DFT results

According to LDA, SnTi2O6 (space group C2) (remark: doubtful: it includes the strain energy of another functional's geometry) has a formation energy of -2.68 eV/atom. At the r²SCAN level, NiCo$_3$Si$_8$ (space group Cmmm) (remark: doubtful: it includes the strain energy of another functional's geometry) shows a formation energy of -0.43 eV/atom. According to PBE, SnCoAu$_2$ (space group P$\bar{6}$m2) (remark: not the ground state) has a formation energy of 0.27 eV/atom. At the r²SCAN+rVV10 level, TiFe$_2$LaO$_6$ (space group P3m1) (remark: doubtful: it includes the strain energy of another functional's geometry) shows a formation energy of -2.38 eV/atom. At the SevenNet-l3i5 (machine-learned potential) level, HfAl$_2$SrO$_6$ (space group R32) shows a formation energy of -3.00 eV/atom. According to PBEsol, ordered Sn$_{0.5}$Si$_{0.25}$Ge$_{0.25}$O$_2$ (space group Pmmm) has a formation energy of -1.88 eV/atom. At the PBEsol level, AgLiSe (space group F$\bar{4}$3m) shows a formation energy of -0.65 eV/atom. According to PBE, Ge$_6$SSe$_2$Te$_3$ (space group C2) has a formation energy of -0.14 eV/atom.